Simulation summary

With r²SCAN+rVV10, we obtain for a freestanding (110)-oriented HfO2 thin film 8 cation layers thick, cut from the ferroelectric orthorhombic Pca2_1 phase (P ∥ c, 5 H2O(ads) per face, 36 Å² cell) (remark: not checked against measurements; some molecules are loosely bound and turn easily; sensitive to the arrangement of H) a mean bond length of OH bound to 3 cations (at the face with the lower vacuum level) of 2.23 Å, a mean Bader charge of OH bound to 3 cations (at the face with the lower vacuum level) of -0.68 e, a mean Bader charge of H2O bound to no cations (at the face with the lower vacuum level) of -0.01 e, a mean bond length of H2O bound to 1 cation (at the face with the lower vacuum level) of 2.19 Å and a mean Bader charge of H2O bound to 1 cation (at the face with the lower vacuum level) of -0.01 e.